Pu5UP6 (space group C2/m, #12); r²SCAN; net magnetization 2.30 μB/atom
Ni4ZnO5 (space group C2/m, #12); r2SCAN+U; net magnetization 0.00 μB/atom
Cs3KAg2F9 (space group P-3m1); r²SCAN; net magnetization 0.00 μB/atom
AlMn8Hf3 (space group Cm, #8); r²SCAN; net magnetization 0.01 μB/atom